WC predicts that the Ga₂Al₂BAs₅(112̄0) surface (space group R3m, rhombohedral) (film thickness 5.8 Å) (remark: doubtful: it includes the strain energy of another functional's geometry) has a surface energy of 0.68 J/m².
HSE06 predicts that the hexagonal HoH₃O₃(0001) surface (film thickness 3.5 Å) has a net magnetic moment of 0.57 μB per atom.